Formula  Space group  observed  Method  Electronic permittivity by r2SCAN
H-lanthanum borate  P2_1/m, no. 11  -  DFT (r2SCAN)  3.49
indium gallium zinc oxide  R3m, no. 160  ZnInGaO4 (phase not stated): electronic permittivity = 3.6  DFT (r2SCAN)  4.09
Ca2AlTaO6  P21/c  -  DFT (r2SCAN)  4.00
HgMg3Te4  P-43m, no. 215  -  DFT (r2SCAN)  6.29
AsCd2P3Sn2  C2, no. 5  -  DFT (r2SCAN)  11.52
hafnium oxide  Pbcn, no. 60  HfO2 (phase not stated): electronic permittivity = 4 (refractive index squared)  DFT (r2SCAN)  4.38
K4Hf5O12  P-3m1  -  DFT (r2SCAN)  3.67
GaO3Y  R-3, no. 148  -  DFT (r2SCAN)  4.04
CdIn3AsTe4  P1  -  DFT (r2SCAN)  9.26
In2SiTe6  C2/c, no. 15  -  DFT (r2SCAN)  10.40
Cu2In2SSe3  C2, no. 5  -  DFT (r2SCAN)  11.84
sulvanite-type Cu3TaS4  P-43m  -  DFT (r2SCAN)  5.81
silver gallium oxide  Pna2_1, no. 33  -  DFT (r2SCAN)  4.77
LaCuO2  P3m1  -  DFT (r2SCAN)  5.34
Cd2HgTe3  Cc, no. 9  -  DFT (r2SCAN)  9.34
GaO3Sc  Pnma, no. 62  -  DFT (r2SCAN)  4.50
GeHLaZn  P3m1, no. 156  -  DFT (r2SCAN)  20.11
GeO8Ti3  Amm2, no. 38  -  DFT (r2SCAN)  6.07
GaLa3OS5  Pnma, no. 62  -  DFT (r2SCAN)  6.41
MgZn4S5  P3m1  -  DFT (r2SCAN)  5.03
Ca3Ge2P4  P2_1/c, no. 14  -  DFT (r2SCAN)  9.26
BeCd3Te4  P-43m, no. 215  -  DFT (r2SCAN)  7.42
In2SnTe  I-42d  -  DFT (r2SCAN)  16.49
B1 calcium telluride  -  -  DFT (r2SCAN)  5.93